DFT results

Compound	Space group	Case	Theory	Remark	Result
Al7BN8	Cm	Cl on N's site, an ordered alloy, on the 2a site with 1 B + 3 Al neighbours at a mean 1.83 Å, with the pure elements as reservoirs	rev-vdW-DF2 with HSE06 band edges	a lower state may be missing; not checked against measurements	defect formation enthalpy with the Fermi energy at midgap 2.78 eV; favored charge state for the Fermi level at the gap center 2 e
2H-molybdenum diselenide	#194	Ge substitutional on Mo, with the pure elements as reservoirs	r2SCAN+rVV10 with HSE06 band edges	not checked against measurements	defect formation enthalpy with the Fermi energy at midgap 4.29 eV; favored charge state for the Fermi level at the gap center -1 e
2H-tungsten disulfide	-	vanadium substitutional on W, with the pure elements as reservoirs	r2SCAN+rVV10 with HSE06 band edges	not checked against measurements	defect formation enthalpy with the Fermi energy at midgap -0.85 eV; favored charge state for the Fermi level at the gap center -1 e
tetragonal perovskite PTO	-	Ta substitutional on Ti, with the pure elements as reservoirs	HSE06	a hybrid suits this metal reservoir poorly; not checked against measurements	defect formation enthalpy with the Fermi energy at midgap 0.14 eV; favored charge state for the Fermi level at the gap center 1 e; formation energy in the +1 charge state with the Fermi level at the valence band maximum -1.43 eV; formation energy in the 0 charge state with the Fermi level at the valence band maximum 1.32 eV